Within DFT-PBEsol, hexagonal KLuO₂ [P6₃/mmc] (under 5 GPa) is found to have a calculated VBM–CBM gap of 3.71 eV.
Within PBEsol+DMFT, tetragonal V₄FeO₄ [I4/m] is found to have a calculated VBM–CBM gap of 0.00 eV.
tetragonal Ba₂UCuO₆ [I4/m] was studied in hybrid DFT (HSE06), where its calculated VBM–CBM gap equals 3.09 eV.
Within hybrid DFT (HSE06), rhombohedral ordered Mg₀.₂₅Cd₀.₂₅Hg₀.₅Se [R3m] is found to have a calculated VBM–CBM gap of 0.70 eV.
Within DFT-PBEsol, tetragonal C₂ZnN₂ [I4̄2d] (under 12 GPa) is found to have a calculated VBM–CBM gap of 4.07 eV.
tetragonal Cu₂CdO₄ [I4₁/a] was studied in DFT (r2SCAN) (remark: doubtful: two programs disagree under PBEsol), where its calculated VBM–CBM gap equals 0.52 eV.
tetragonal ordered Cd₀.₂₅Hg₀.₇₅Te [I4̄2m] was studied in hybrid DFT (HSE06), where its calculated VBM–CBM gap equals 0.29 eV.
rhombohedral KRhF₆ [R3̄] (biaxial ε_∥ = +2%, (101̄0) plane) was studied in TM (remark: doubtful: the gap is so narrow that the bands may be crossed or inverted), where its calculated VBM–CBM gap equals 0.03 eV.